DFT results

## Dy3 Se2 Te1 [Immm, No. 71]
r²SCAN+rVV10 results
calculated density: 8.56 g/cm³
density of states at the Fermi level: 0.485 per eV per atom